| Formula | Symmetry | Method | Result |
|---|---|---|---|
| Pt3Sr2Si5 | Ibam | r2SCAN | density of states at the Fermi energy including spin-orbit interaction 0.29 per eV per atom |
| Ni9MoGe2 | P4/mmm | r2SCAN | optical absorption per unit volume of a small spherical particle in water between 400 and 700 nm 12 μm²/μm³; optical absorption per unit volume of a small spherical particle in water between 700 and 1350 nm 2.6 μm²/μm³ |